compound, symmetry, case, method, remark, "E_ads(dissociated H2O, adjacent fragments, MLIP//MLIP) [eV]"
(001)-oriented Pt3Ag2Au4 surface, Cm, -, "PET-MAD, on structures that it relaxed and DFT didn't", "on the PtAgAu side of (001), O next to Ag and Pt, H to Pt", 0.03
(100)-oriented MgNiIr5CdB2 surface, P2/m, -, "PET-MAD, on structures that it relaxed and DFT didn't", "on the NiIr2 side of (100), next to Ir and Ni", -1.04
Mn2Co8Ir10B, R-3m, (0001) surface, "PET-MAD, on structures that it relaxed and DFT didn't", "on (0001), O next to B, H to Ir", -1.53
(2-1-11)-oriented SrCa2Al6C6 surface, P-31m, -, "PET-MAD, on structures that it relaxed and DFT didn't", "on (2−1−11), O next to Ca and Sr, H to C", -1.50